DFT results

Within DFT-LDA, Cu2Ag4ZnO8 (No. 139) (remark: doubtful: it includes the strain energy of another functional's geometry) is found to have a formation energy from the elements of -0.64 eV per atom.